DFT results

At the DFT-HSE06 level, a substitutional Sn impurity at the Ga site (Sn_Ga) (site 2 of 2) in Al4BGa3N8 in No. 8 (substitution level 1/12) shows a computed widest gap in the density of states around EF of 2.705 eV, a computed energy gap between occupied and unoccupied states of 0.810 eV, a net spin magnetic moment per cell of 1 μB and a maximum site-projected spin moment of 0.113 μB.

At the M06-SX level, CdS2Zn in No. 25 shows a computed widest gap in the density of states around EF of 2.584 eV and a computed energy gap between occupied and unoccupied states of 2.584 eV.

According to DFT-HSE06, a substitutional Pt impurity at the Mg site (Pt_Mg) in spinel Mg2O4Si (substitution level 1/16) has a computed widest gap in the density of states around EF of 3.106 eV, a computed energy gap between occupied and unoccupied states of 3.106 eV, a net spin magnetic moment per cell of 2 μB and a maximum site-projected spin moment of 1.327 μB. Measurements on undoped Mg2O4Si (forsterite, Pnma) find a band gap of 7.8 eV.

At the DFT-HSE06 level, LaO12Sc4Y3 in No. 6 shows a computed widest gap in the density of states around EF of 6.141 eV and a computed energy gap between occupied and unoccupied states of 6.141 eV.